Calculated properties

PBEsol gives a neutral Cu antisite on the Au site (next to 1 Cu, 4 In and 3 Sn) in Au2CuIn2Sn [#160] (24-atom simulation cell, with respect to the elemental phases) a defect formation energy of 0.6 eV.
rev-vdW-DF2 predicts that a neutral Ti antisite on the Pt site in TiPtCuAl [#216] (32-atom simulation cell, with respect to the elemental phases) (remark: doubtful: it includes the strain energy of another functional's geometry) has a defect formation energy of 3.0 eV.
PBEsol gives the neutral Ni vacancy (site 2 of 2) in Ni6InSn [#187] (24-atom simulation cell, with respect to the elemental phases) a defect formation energy of 0.9 eV.
r2SCAN+D3(BJ) predicts that a neutral Cd antisite on the Zn site in Mg3Cd3Zn2O8 [#12] (32-atom simulation cell, with respect to the elemental phases) has a defect formation energy of 0.9 eV.
HSE06 predicts that the neutral As vacancy in SrAg6As2 [#123] (36-atom simulation cell, with respect to the elemental phases) (remark: doubtful: it includes the strain energy of another functional's geometry) has a defect formation energy of 0.6 eV.
r2SCAN predicts that the neutral Ba vacancy (next to 2 N and 1 P) in Ba6PN2 [#2] (36-atom simulation cell, with respect to the elemental phases) has a defect formation energy of 1.2 eV.
HSE06 gives the neutral Ba vacancy (18-fold site) in Ba3Hg10In [#12] (28-atom simulation cell, with respect to the elemental phases) (remark: doubtful: it includes the strain energy of another functional's geometry) a defect formation energy of 2.4 eV.
optB88-vdW predicts that a neutral As antisite on the Bi site in Pd5BiAs [#123] (28-atom simulation cell, with respect to the elemental phases) (remark: doubtful: it includes the strain energy of another functional's geometry) has a defect formation energy of -0.2 eV.